Simulation summary

At the HSE06 level, a 2D sheet of Ge1 Sb2 Se2 Te2 (+2.25% uniaxial strain along the shortest lattice vector) (remark: doubtful: the step to a band edge, which was taken from another method's bands, may not hold here) shows an ionisation energy of 5.95 eV.

At the LDA level, a 2D sheet of Bi1 In1 Se3 (uniaxial ΔL/L0 = +2.4% along the in-plane direction orthogonal to a shortest lattice vector) shows an ionisation energy of 6.04 eV.

According to r²SCAN, a 2D sheet of S1 Se1 W1 (remark: doubtful) has an ionisation energy of 6.01 eV.

At the PBE level, a sheet of PtS2 shows an ionisation energy of 6.36 eV.